Relaxed structures from a DFT study of atomic H adsorbed on Si-terminated C54-TiSi2(111) precovered with 15.4 F per nm²

They can include metastable forms and reference structures, such as a clean host or a free molecule. Learned potentials proposed many of the starting structures, and made any amorphous part.

A slab (F21HSi48Ti24), relaxed in rev-vdW-DF2 with the first 30 atoms held:
94
Lattice="11.8869 0 0 -3.2621 11.4608 0 0 0 22.5" pbc="T T F"
Si 0.07 2.651 6
Si 6.014 2.651 6
Si 2.945 6.471 6
Si 8.889 6.471 6
Si -0.123 10.292 6
Si 5.82 10.292 6
Si 3.042 1.896 6.934
Si 8.986 1.896 6.934
Si -0.026 5.716 6.934
Si 5.917 5.716 6.934
Si 2.849 9.536 6.934
Si 8.792 9.536 6.934
Ti 5.072 0.384 7.256
Ti 11.016 0.384 7.256
Ti 2.004 4.204 7.256
Ti 7.947 4.204 7.256
Ti -1.065 8.024 7.256
Ti 4.879 8.024 7.256
Ti -0.968 3.448 8.19
Ti 4.975 3.448 8.19
Ti 1.907 7.269 8.19
Ti 7.85 7.269 8.19
Ti -1.162 11.089 8.19
Ti 4.782 11.089 8.19
Si 1.062 1.936 8.512
Si 7.005 1.936 8.512
Si 3.937 5.757 8.512
Si 9.88 5.757 8.512
Si 0.868 9.577 8.512
Si 6.812 9.577 8.512
Si 3.993 1.161 9.428
Si 9.965 1.214 9.416
Si 0.935 5.026 9.415
Si 6.863 5.015 9.436
Si -2.085 8.833 9.422
Si 3.811 8.829 9.42
Si 2.855 3.479 9.619
Si 8.822 3.488 9.737
Si -0.148 7.265 9.665
Si 5.774 7.265 9.682
Si 2.708 11.092 9.692
Si 8.632 11.077 9.676
Si 5.978 2.588 10.639
Si 2.877 6.45 10.712
Si 8.827 6.535 10.702
Si -0.203 10.305 10.745
Si 5.775 10.299 10.737
Si -0.059 2.69 10.766
Ti 1.809 8.781 10.933
Ti 7.812 8.871 10.927
Ti 1.916 1.115 10.953
Ti 7.994 1.156 11.018
Ti -1.044 5.039 11.035
Ti 4.958 4.928 11.086
Si 3.836 2.585 11.734
Ti 10.844 0.35 11.908
Ti 1.875 4.14 11.917
Ti -1.111 8.015 11.892
Ti 4.683 7.989 11.896
Si 3.731 10.347 11.931
Ti 4.905 0.301 11.975
Ti 7.605 4.238 12.019
Si 6.836 6.812 11.965
Si 9.826 2.806 12.176
Si 0.928 6.525 12.195
Si -2.174 10.323 12.212
F 5.753 4.522 12.886
Si 7.363 1.413 13.448
Si 1.361 1.599 13.361
Si 10.096 5.611 13.412
F 0.655 10.868 13.65
F 1.051 3.256 13.658
F 3.874 7.198 13.735
F -2.024 7.273 13.696
F 6.825 10.576 13.723
F -0.179 1.093 13.813
F 5.73 1.151 13.812
F 10.005 2.852 13.823
F 8.515 5.231 13.836
Si 0.286 9.21 13.802
F 3.029 4.856 13.882
F -2.177 10.353 13.892
F 7.361 2.991 13.95
Si 2.43 6.386 14.007
F 1.878 8.814 14.085
F 8.018 0.682 14.734
F 2.202 1.323 14.693
F -0.973 5.274 14.749
F 5.197 9.307 15.191
Si 6.652 9.934 15.206
F 7.678 8.739 15.292
F -0.254 9.11 15.305
F 2.17 6.547 15.559
H 6.863 10.943 16.24

A slab (F21HSi48Ti24), relaxed in rev-vdW-DF2 with the first 30 atoms held:
94
Lattice="11.8869 0 0 -3.2621 11.4608 0 0 0 22.5" pbc="T T F"
Si 0.07 2.651 6
Si 6.014 2.651 6
Si 2.945 6.471 6
Si 8.889 6.471 6
Si -0.123 10.292 6
Si 5.82 10.292 6
Si 3.042 1.896 6.934
Si 8.986 1.896 6.934
Si -0.026 5.716 6.934
Si 5.917 5.716 6.934
Si 2.849 9.536 6.934
Si 8.792 9.536 6.934
Ti 5.072 0.384 7.256
Ti 11.016 0.384 7.256
Ti 2.004 4.204 7.256
Ti 7.947 4.204 7.256
Ti -1.065 8.024 7.256
Ti 4.879 8.024 7.256
Ti -0.968 3.448 8.19
Ti 4.975 3.448 8.19
Ti 1.907 7.269 8.19
Ti 7.85 7.269 8.19
Ti -1.162 11.089 8.19
Ti 4.782 11.089 8.19
Si 1.062 1.936 8.512
Si 7.005 1.936 8.512
Si 3.937 5.757 8.512
Si 9.88 5.757 8.512
Si 0.868 9.577 8.512
Si 6.812 9.577 8.512
Si 3.987 1.192 9.426
Si 9.979 1.214 9.417
Si 0.933 5.019 9.422
Si 6.847 5.015 9.439
Si -2.077 8.834 9.419
Si 3.802 8.813 9.42
Si 2.88 3.47 9.648
Si 2.66 11.104 9.646
Si 8.812 3.475 9.72
Si -0.151 7.251 9.654
Si 5.773 7.288 9.703
Si 8.652 11.084 9.683
Si 5.936 2.586 10.645
Si 2.917 6.466 10.687
Si 8.817 6.527 10.684
Si -0.201 10.282 10.746
Si -0.034 2.683 10.778
Si 5.857 10.349 10.76
Ti 7.834 8.871 10.933
Ti 1.942 1.098 10.96
Ti 7.989 1.18 10.992
Ti -1.11 4.991 10.979
Ti 1.815 8.755 10.976
Ti 4.938 4.918 11.121
Si 3.811 2.619 11.85
Si 3.747 10.385 11.764
Ti 10.916 0.367 11.925
Ti 1.897 4.214 11.897
Ti -1.127 7.977 11.884
Ti 4.889 0.312 11.96
Ti 7.629 4.231 12
Si 0.83 6.434 11.998
Si 6.852 6.813 11.954
Ti 4.703 7.994 11.969
Si 9.83 2.773 12.155
Si -2.147 10.308 12.241
F 5.828 4.514 12.885
Si 7.361 1.39 13.427
Si 1.447 1.63 13.368
Si 10.098 5.558 13.381
F 2.021 8.725 13.524
F 3.994 6.831 13.604
F 0.729 10.777 13.625
F 1.146 3.275 13.696
F -1.997 7.222 13.689
Si 0.404 9.1 13.672
F -0.078 1.116 13.834
F 5.726 1.123 13.788
F 10.01 2.781 13.801
F 8.51 5.199 13.813
Si 2.909 5.545 13.929
F -2.067 10.285 13.917
F 6.952 10.702 13.855
F 7.385 2.934 13.994
F 5.106 9.03 14.194
F 7.985 0.557 14.672
F 2.318 1.312 14.67
F -0.979 5.186 14.705
F 3.825 4.64 14.891
Si 6.387 9.658 14.937
F 1.949 6.286 14.988
F 7.447 8.503 15.086
F 0.149 8.902 15.234
H 6.05 10.283 16.211

A slab (F21HSi48Ti24), relaxed in rev-vdW-DF2 with the first 30 atoms held:
94
Lattice="11.8869 0 0 -3.2621 11.4608 0 0 0 22.5" pbc="T T F"
Si 0.07 2.651 6
Si 6.014 2.651 6
Si 2.945 6.471 6
Si 8.889 6.471 6
Si -0.123 10.292 6
Si 5.82 10.292 6
Si 3.042 1.896 6.934
Si 8.986 1.896 6.934
Si -0.026 5.716 6.934
Si 5.917 5.716 6.934
Si 2.849 9.536 6.934
Si 8.792 9.536 6.934
Ti 5.072 0.384 7.256
Ti 11.016 0.384 7.256
Ti 2.004 4.204 7.256
Ti 7.947 4.204 7.256
Ti -1.065 8.024 7.256
Ti 4.879 8.024 7.256
Ti -0.968 3.448 8.19
Ti 4.975 3.448 8.19
Ti 1.907 7.269 8.19
Ti 7.85 7.269 8.19
Ti -1.162 11.089 8.19
Ti 4.782 11.089 8.19
Si 1.062 1.936 8.512
Si 7.005 1.936 8.512
Si 3.937 5.757 8.512
Si 9.88 5.757 8.512
Si 0.868 9.577 8.512
Si 6.812 9.577 8.512
Si 4 1.179 9.41
Si 9.95 1.225 9.4
Si 6.824 4.929 9.399
Si 0.942 5.037 9.42
Si -2.106 8.876 9.432
Si 3.73 8.901 9.378
Si 5.603 7.409 9.516
Si 2.884 3.437 9.66
Si 8.819 3.487 9.682
Si -0.157 7.304 9.701
Si 2.717 11.137 9.7
Si 8.63 11.133 9.726
Si 8.988 6.512 10.571
Si 5.936 2.573 10.667
Si 0.005 2.675 10.736
Si 2.909 6.481 10.684
Si -0.157 10.311 10.739
Si 5.849 10.323 10.739
Ti 7.953 1.141 10.943
Ti 1.987 1.16 10.953
Ti -1.077 4.944 10.984
Ti 4.873 4.856 11.084
Ti 1.875 8.799 11.062
Ti 7.938 8.863 11.122
Si 6.811 6.58 11.323
Si 3.836 2.605 11.892
Ti 1.917 4.223 11.883
Ti 4.776 7.918 11.923
Ti 4.959 0.304 11.958
Ti 10.888 0.42 12.042
Si 9.822 2.71 11.958
Ti 7.681 4.199 11.974
Si 0.809 6.434 11.974
Ti -1.19 8 12.032
Si 3.929 10.373 12.147
Si -2.058 10.552 12.186
F 5.883 4.674 12.842
F 8.765 8.219 12.828
H 10.26 1.993 13.248
Si 7.383 1.545 13.351
Si 1.54 1.663 13.398
Si 10.199 5.308 13.423
F 2.042 8.683 13.523
F 8.527 5.371 13.65
F 4.019 6.845 13.579
F 1.194 3.293 13.715
Si 0.45 9.144 13.743
F 0.853 10.801 13.657
F 5.782 1.28 13.792
F 5.929 8.462 13.765
F -1.871 10.313 13.829
F 7.482 3.111 13.903
Si 2.942 5.545 13.905
F 6.779 10.797 13.854
F 0.095 1.085 14.004
F -1.378 6.84 14.009
Si 5.342 9.997 14.034
F 2.531 1.395 14.624
F 8.094 0.863 14.656
F -1.243 4.422 14.681
F 3.863 4.652 14.866
F 1.956 6.274 14.949
F 0.261 8.983 15.315
F 5.007 9.901 15.575

A slab (F21HSi48Ti24), relaxed in rev-vdW-DF2 with the first 30 atoms held:
94
Lattice="11.8869 0 0 -3.2621 11.4608 0 0 0 22.5" pbc="T T F"
Si 0.07 2.651 6
Si 6.014 2.651 6
Si 2.945 6.471 6
Si 8.889 6.471 6
Si -0.123 10.292 6
Si 5.82 10.292 6
Si 3.042 1.896 6.934
Si 8.986 1.896 6.934
Si -0.026 5.716 6.934
Si 5.917 5.716 6.934
Si 2.849 9.536 6.934
Si 8.792 9.536 6.934
Ti 5.072 0.384 7.256
Ti 11.016 0.384 7.256
Ti 2.004 4.204 7.256
Ti 7.947 4.204 7.256
Ti -1.065 8.024 7.256
Ti 4.879 8.024 7.256
Ti -0.968 3.448 8.19
Ti 4.975 3.448 8.19
Ti 1.907 7.269 8.19
Ti 7.85 7.269 8.19
Ti -1.162 11.089 8.19
Ti 4.782 11.089 8.19
Si 1.062 1.936 8.512
Si 7.005 1.936 8.512
Si 3.937 5.757 8.512
Si 9.88 5.757 8.512
Si 0.868 9.577 8.512
Si 6.812 9.577 8.512
Si 3.957 1.149 9.433
Si 9.974 1.216 9.44
Si 0.931 5.017 9.427
Si 6.854 4.963 9.407
Si -2.044 8.869 9.435
Si 3.769 8.881 9.402
Si 2.863 3.469 9.638
Si 5.645 7.324 9.568
Si -0.124 7.252 9.667
Si 2.713 11.139 9.716
Si 8.666 11.068 9.664
Si 8.838 3.473 9.754
Si 8.981 6.6 10.646
Si -0.049 2.634 10.725
Si 5.95 2.603 10.652
Si 2.879 6.462 10.682
Si -0.181 10.273 10.73
Si 5.729 10.324 10.71
Ti 7.817 8.887 10.913
Ti 1.942 1.062 11.038
Ti 7.974 1.197 11.037
Ti 4.91 4.92 11.022
Ti -1.094 4.956 11
Ti 1.872 8.783 11.054
Si 6.852 6.671 11.531
Ti 10.896 0.377 11.848
Si 3.842 2.673 11.8
Ti 1.84 4.173 11.909
Ti -1.095 8.038 11.868
Ti 4.906 0.314 11.964
Ti 7.639 4.234 11.993
Si 0.82 6.438 12.03
Ti 4.731 7.926 11.953
Si 3.885 10.41 12.195
Si 9.839 2.706 12.273
H 7.95 10.056 12.352
Si -2.207 10.251 12.394
F 5.801 4.682 12.822
Si 7.247 1.581 13.423
Si 10.065 5.623 13.374
F 1.986 8.722 13.55
F 2.098 1.217 13.552
F 0.848 3.279 13.603
F 3.982 6.794 13.568
F 0.748 10.81 13.645
Si 0.484 1.598 13.698
F 8.454 5.317 13.748
F -2.009 7.285 13.665
Si 0.371 9.143 13.69
F 5.616 1.304 13.775
F 5.834 8.544 13.826
F 9.941 2.821 13.937
F 7.276 3.147 13.932
Si 2.905 5.493 13.936
F 6.61 10.926 14.027
Si 5.228 10.069 14.12
F -2.257 10.325 14.05
F -1.052 5.246 14.719
F 7.851 0.89 14.765
F 3.851 4.602 14.875
F 1.964 6.255 14.993
F 0.102 8.941 15.244
F 0.214 1.466 15.261
F 4.776 9.905 15.625

A slab (F21HSi48Ti24), relaxed in rev-vdW-DF2 with the first 30 atoms held:
94
Lattice="11.8869 0 0 -3.2621 11.4608 0 0 0 22.5" pbc="T T F"
Si 0.07 2.651 6
Si 6.014 2.651 6
Si 2.945 6.471 6
Si 8.889 6.471 6
Si -0.123 10.292 6
Si 5.82 10.292 6
Si 3.042 1.896 6.934
Si 8.986 1.896 6.934
Si -0.026 5.716 6.934
Si 5.917 5.716 6.934
Si 2.849 9.536 6.934
Si 8.792 9.536 6.934
Ti 5.072 0.384 7.256
Ti 11.016 0.384 7.256
Ti 2.004 4.204 7.256
Ti 7.947 4.204 7.256
Ti -1.065 8.024 7.256
Ti 4.879 8.024 7.256
Ti -0.968 3.448 8.19
Ti 4.975 3.448 8.19
Ti 1.907 7.269 8.19
Ti 7.85 7.269 8.19
Ti -1.162 11.089 8.19
Ti 4.782 11.089 8.19
Si 1.062 1.936 8.512
Si 7.005 1.936 8.512
Si 3.937 5.757 8.512
Si 9.88 5.757 8.512
Si 0.868 9.577 8.512
Si 6.812 9.577 8.512
Si 3.962 1.144 9.42
Si 9.966 1.217 9.428
Si 0.943 5.01 9.443
Si 6.861 4.974 9.401
Si -2.061 8.858 9.424
Si 3.778 8.872 9.401
Si 5.659 7.307 9.579
Si 2.882 3.474 9.652
Si -0.13 7.263 9.664
Si 2.707 11.124 9.707
Si 8.65 11.084 9.665
Si 8.837 3.475 9.754
Si 5.948 2.604 10.636
Si 8.949 6.588 10.638
Si 2.899 6.465 10.695
Si 5.738 10.314 10.713
Si -0.026 2.668 10.771
Si -0.217 10.264 10.784
Ti 7.803 8.865 10.888
Ti 1.951 1.068 11.015
Ti 7.97 1.194 11.02
Ti 4.929 4.925 10.975
Ti -1.111 4.967 11.008
Ti 1.865 8.784 11.044
Si 6.847 6.666 11.592
Si 3.829 2.641 11.81
Ti 10.872 0.365 11.864
Ti 4.737 7.931 11.945
Ti -1.112 7.998 11.889
Ti 4.908 0.303 11.964
Ti 1.916 4.191 11.959
Ti 7.612 4.22 11.999
Si 0.826 6.434 11.996
Si 3.891 10.412 12.192
Si 9.843 2.715 12.261
Si -2.275 10.256 12.273
F 5.718 4.612 12.813
H 3.298 3.572 13.049
Si 7.277 1.565 13.405
Si 10.04 5.616 13.386
F 2.088 1.211 13.466
F 1.968 8.756 13.533
F 0.82 3.267 13.642
F 3.907 6.867 13.597
F 0.715 10.828 13.633
Si 0.475 1.594 13.684
F -2.032 7.281 13.68
Si 0.351 9.155 13.693
F 5.664 1.249 13.8
F 8.434 5.305 13.766
F 5.856 8.526 13.819
F 6.72 10.886 13.838
F 9.948 2.82 13.928
F 7.271 3.131 13.925
F -2.211 10.302 13.939
Si 2.799 5.626 14.02
Si 5.305 10.075 14.077
F 7.956 0.891 14.722
F -1.071 5.241 14.727
F 3.724 4.818 15.048
F 1.805 6.425 14.992
F 0.258 1.398 15.25
F 0.1 8.981 15.255
F 5 9.982 15.625

A slab (F21Si48Ti24), relaxed in rev-vdW-DF2 with the first 30 atoms held:
93
Lattice="11.8869 0 0 -3.2621 11.4608 0 0 0 22.5" pbc="T T F"
Si 0.07 2.651 6
Si 6.014 2.651 6
Si 2.945 6.471 6
Si 8.889 6.471 6
Si -0.123 10.292 6
Si 5.82 10.292 6
Si 3.042 1.896 6.934
Si 8.986 1.896 6.934
Si -0.026 5.716 6.934
Si 5.917 5.716 6.934
Si 2.849 9.536 6.934
Si 8.792 9.536 6.934
Ti 5.072 0.384 7.256
Ti 11.016 0.384 7.256
Ti 2.004 4.204 7.256
Ti 7.947 4.204 7.256
Ti -1.065 8.024 7.256
Ti 4.879 8.024 7.256
Ti -0.968 3.448 8.19
Ti 4.975 3.448 8.19
Ti 1.907 7.269 8.19
Ti 7.85 7.269 8.19
Ti -1.162 11.089 8.19
Ti 4.782 11.089 8.19
Si 1.062 1.936 8.512
Si 7.005 1.936 8.512
Si 3.937 5.757 8.512
Si 9.88 5.757 8.512
Si 0.868 9.577 8.512
Si 6.812 9.577 8.512
Si 3.982 1.196 9.41
Si 9.966 1.207 9.407
Si 6.835 4.927 9.418
Si 0.942 5.021 9.416
Si -2.085 8.857 9.43
Si 3.722 8.874 9.374
Si 5.628 7.405 9.545
Si 2.876 3.452 9.651
Si 8.832 3.482 9.735
Si -0.137 7.257 9.666
Si 8.645 11.089 9.707
Si 2.673 11.153 9.655
Si 5.941 2.56 10.661
Si 2.911 6.463 10.685
Si 8.988 6.602 10.661
Si -0.157 10.302 10.721
Si 5.861 10.328 10.711
Si -0.02 2.665 10.786
Ti 1.964 1.115 10.954
Ti 7.997 1.164 10.991
Ti -1.074 4.97 10.982
Ti 1.825 8.745 11.002
Ti 4.881 4.854 11.096
Ti 7.866 8.872 11.067
Si 6.795 6.589 11.406
Si 3.758 10.375 11.755
Si 3.815 2.599 11.861
Ti 1.902 4.205 11.888
Ti -1.056 8.019 11.901
Ti 4.726 7.974 11.94
Ti 4.92 0.311 11.959
Ti 10.87 0.333 11.988
Ti 7.627 4.172 11.995
Si 0.853 6.427 12.018
Si 9.853 2.764 12.142
Si -2.061 10.394 12.21
F 5.837 4.587 12.869
F 7.714 8.552 13.28
Si 7.396 1.392 13.445
Si 1.482 1.642 13.374
Si 10.103 5.565 13.367
F 4.071 6.754 13.578
F 2.095 8.727 13.569
F 0.785 10.786 13.643
F 1.179 3.288 13.699
F 8.481 5.287 13.728
F -1.898 7.23 13.696
F 5.337 8.884 13.748
Si 0.483 9.11 13.701
F 6.895 10.825 13.662
F 5.751 1.15 13.772
F 10.014 2.74 13.786
F -0.02 1.13 13.866
F 7.398 2.982 13.922
Si 2.946 5.518 13.914
F -2.024 10.307 13.882
F 2.397 1.333 14.646
Si 6.84 9.318 14.566
F 7.997 0.638 14.724
F -1.036 5.134 14.707
F 3.82 4.56 14.858
F 2.005 6.28 14.97
F 0.19 8.908 15.252
